PET-OMat-S (machine-learned potential) predicts that the (100) surface of HfNiSi2 (space group P4/nmm) (14.6 Å film) has a γ_surf of 1.87 J/m2.
r2SCAN+SOC gives La1 Pd1 Ru1 Y1(110) (space group No. 216) (4.9 Å slab) a calculated energy band gap of 0.00 eV.
PBEsol predicts that a (111) film of Hf3Si (about 7 Å thick, with Nb for the outermost Hf) has a work function φ of 4.62 eV.
HSE06 gives RuAgO4 (space group P-1) an average DOS within approximately ±0.4 eV of the Fermi level of 0.254 states/eV per atom.
r²SCAN predicts that In8 N3 Sb5 (space group No. 8) has an average DOS within approximately ±0.4 eV of the Fermi level of 0.197 states/eV per atom.
WC predicts that N3 Ru1 Ta2 (space group No. 189) has an average DOS within approximately ±0.2 eV of the Fermi level of 0.495 states/eV per atom.
HSEsol+SOC gives a (100)-cut slab of Cu1 Ir2 Nb1 (approximately 8 Å in thickness, {110}-oriented in the parent tetragonal frame, palladium in place of the outermost copper) a calculated energy band gap of 0.00 eV.
HSE06 predicts that the (010) surface of NbPd2 (space group Immm) (7.8 Å film) has a work function φ of 4.20 eV.